Calculated properties

Crystal  System  Functional  Remark  Shift of the electron barrier (doped less clean) [eV]
NiGe(010)/Ge(001) interface with As substituted for Ge  2D concentration of 1.55×10¹⁴ atoms per cm²  HSE06  a coarse k-mesh; an idealized interface; the same calculation in r2SCAN failed its lab check  -0.05